[r2SCAN+SOC] ruthenium platinum oxide RuPtO4 (P2_1/c, monoclinic), (0 1 0) face, slab thickness = 4.5 Å (remark: doubtful: it includes the strain energy of another functional's geometry): E_surf = 1.69 J/m2